1. Bi4Zr4Cd3Zn in I4mm, tetragonal: r²SCAN formation energy -0.31 eV/atom
2. SnZnZr6 in Pm-3, cubic: r²SCAN+D3(BJ)+SOC formation energy -0.28 eV/atom
3. PdPt3V2 in Pmm2, orthorhombic: SevenNet-0 (machine-learned potential) formation energy -0.48 eV/atom
4. ScBC in P6_3/mmc, hexagonal: LDA formation energy -0.78 eV/atom
5. Sr2LuAsO6 in C2/m: WC (remark: doubtful: it includes the strain energy of another functional's geometry) formation energy -2.67 eV/atom
6. Ag2YMg in Fm-3m, cubic: r²SCAN formation energy -0.31 eV/atom
7. YGa2AlN4 in Pmm2: RPA@r²SCAN formation energy -0.98 eV/atom
8. Mo3Ge4Si2 in C222, orthorhombic: SCAN (remark: doubtful: it includes the strain energy of another functional's geometry) formation energy -0.22 eV/atom
9. CdAg2Se4 in I4_1/a, tetragonal: r²SCAN formation energy -0.12 eV/atom
10. Cd4MgSeTe4 in Imm2, orthorhombic: r²SCAN formation energy -0.72 eV/atom
11. copper metasilicate in Pmma, orthorhombic: HSE06+D3(BJ) (remark: not the ground state) formation energy -2.01 eV/atom
12. AuIn3P2Te2 in P-4m2: PET-MAD-S 1.6 (machine-learned potential) formation energy -0.31 eV/atom